DFT results

With r2SCAN+rVV10, we obtain for a surface Al atom (bonded to 3 O and F, and to C of the adsorbate; 1.4 Å below the adsorbate-free surface's top heavy atom) beside reacted GaMe3 (split into C2H6Ga (on F) and CH3 (on Al)) on non-crystalline Al<sub>2</sub>O<sub>3</sub> carrying 7.2 fluorine atoms per nm² of surface (coverage 0.90 per nm²) (remark: one small patch, and a learned potential made the glass; the surface is metastable, as it has a lower form; other products may be lower) a shortest bond length Al-O of 1.85 Å, a longest bond length Al-O of 2.06 Å, a bond length Al-F of 1.89 Å and a bond length Al-C (to the adsorbate) of 1.97 Å.